When Y2NbVSe8 (space group I-4) is calculated with r2SCAN (remark: doubtful: the cell and its end members may not have kept one structure), the energy of mixing from YVSe4 and YNbSe4 in the I41/a structure is 2.704 meV/atom.